Hf3Zr5N8 in R-3m was studied in HSE06, where its DOS near E<sub>F</sub> (about ±0.4 eV) equals 0.259 states/eV per atom. Nb<sub>3</sub>CaO<sub>8</sub> in No. 8 was studied in MACE-MPA-0 (machine-learned potential), where its formation enthalpy equals -2.8 eV/atom. A neutral Zn vacancy (site 2 of 2) in Mg3HgZn2Te6 in P3m1 (36-atom cell, from the pure elements) was studied in N12, where its E<sub>f</sub> equals 2.5 eV. Within LDA, a neutral Sc vacancy in Mg7Sc in I4/mmm (72-atom cell) is found to have a DOS near E<sub>F</sub> (about ±0.4 eV) of 0.576 states/eV per atom. Within HSE06, a neutral Pb interstitial in PbPoMnO6 in P312 (27-atom cell) (remark: doubtful) is found to have a computed largest eigenvalue gap in the neighborhood of the Fermi level of 0.910 eV. Al<sub>6</sub>Ge<sub>5</sub> in No. 167 was studied in r2SCANh, where its computed largest eigenvalue gap in the neighborhood of the Fermi level equals 1.091 eV and its computed highest occupied to lowest unoccupied eigenvalue gap equals 1.091 eV. Within r²SCAN, AlCoIrMn in No. 216 is found to have a total magnetic moment per atom of 1.0 μ_B/atom. Within PBEsol, a Pt substitutional on Co in Co<sub>2</sub>IrTi<sub>3</sub> in No. 123 (1 of 8 replaced) (remark: doubtful) is found to have a unit-cell edge length a of 2.916 Å, a c of 9.584 Å, a doped-site bond distance d<sub>avg</sub>, averaged over the 8 nearest neighbours of 2.641 Å and a relative change in volume per atom of 1.694 %. HgPb<sub>2</sub>S<sub>3</sub> (001) in No. 12 (12.0 Å slab) was studied in LAK, where its ionization potential (IP) equals 4.6 eV. AlPt<sub>2</sub>Mg in No. 139 was studied in PET-OMat-S (machine-learned potential), where its V/N equals 15 Å3/atom. CaSb in P63/mmc was studied in r²SCAN, where its V/N equals 33 Å3/atom. Within PBEsol, Ti<sub>2</sub>Hf<sub>2</sub>N<sub>3</sub> in No. 12 is found to have a lowest optical-branch frequency at the BZ center (negative for an imaginary mode) of 125.7 cm^-1.